First-principles data

We ran transition-state theory on optB88-vdW//r2SCAN+rVV10 on the reaction O-H* + MoCl5 → O-MoCl4* + HCl at a full inhibitor layer of bis(dimethylamino)dimethylsilane (bound by SiMe2(NMe2)2 + H* → SiC4H12N* + C2H7N; 0.7 per nm²) on methylated amorphous SiO2 (a model of SiOCH), with 2.8 Si-CH3 and 1.4 OH per nm² (1.45 nm² cell, gas at 10 Pa) (remark: not checked against measurements; one patch of a glass that a learned potential made; the slab may have a lower form; with estimated vibrations) and found that its EA (Arrhenius) for volatile product desorption at 400 °C is 0.22 eV and its log10(k_des/s⁻¹) of the gaseous product at 400 °C is 12.2.